Calculations on an O-site vacancy (V_O) in quartz-type GeO2 (charge +1, spin 1/2, about C1 symmetry, nucleus: Ge with 4 O at 1.70 to 1.92 Å, part of the defect, 4.39 Å from the atom with the most spin) with hybrid DFT (HSE06) (remark: this charge is never the stable one) yield a nuclear quadrupole coupling constant CQ of ⁷³Ge of -65.0 MHz, an EFG asymmetry (Vxx − Vyy)/Vzz of 0.07 and a ∫(ρ↑ − ρ↓) dV over the atom's Voronoi cell of 0.001 electrons.